Si-Si bond cleavage in Si(SiH3)F2-SiH3 (a cluster model of silicon) by HF in aqueous solution, 2 additional explicit water molecules, 1 M etchant, associative mechanism | ωB97M-V/C-PCM//B3LYP-D4 (remark: this method missed its lab check) | Gibbs energy change ΔG for forming the prereaction complex from the separated reactants at 25 °C 29.4 kJ/mol | first transition-state free energy with respect to infinitely separated reactants (silicon–fluorine bond formation and hydrogen transfer, 25 °C) 40.4 kJ/mol | Gibbs free energy change for forming the intermediate adduct from the separated reactants at 25 °C 43.9 kJ/mol | Gibbs free energy of TS2 (Si–Si cleavage and H transfer) relative to the separated reactants at 25 °C 107.9 kJ/mol | product-complex free energy at 25 °C, referenced to the free reactants -98.9 kJ/mol